HfTaN<sub>2</sub> in P-6m2, hexagonal, (11-20) face, 4.5 Å slab
functional: DFT (LDA)
density of states within about 0.2 eV of the Fermi level: 0.705 states/eV per atom